{"compound": "ordered In0.75Ga0.125Al0.125N", "space_group": "Pm", "system": "neutral In vacancy (V_In) (site 4 of 6), supercell of 32 atoms", "method": "r²SCAN+D4", "net spin moment of the cell [μB]": 3, "largest spin moment on one atom [μB]": 0.691}
{"compound": "Pt6RhRu", "space_group": "P4/mmm", "system": "neutral Ru on the Rh site (Ru_Rh), 32-atom supercell, referenced to the pure elements", "method": "r²SCAN", "formation energy [eV]": 0.40}
{"compound": "GaNb3C", "space_group": "Cmcm", "system": "Hf atom occupying a Nb lattice site (Hf_Nb) (14-fold site), sublattice concentration 1/18", "method": "PET-OMat-S (machine-learned potential)", "substitution energy [eV]": -0.36}
{"compound": "AgNiTi", "space_group": "I4mm", "system": "(110)-oriented surface, 6.7 Å thin film", "method": "PBEsol", "surface energy [J/m2]": 1.80}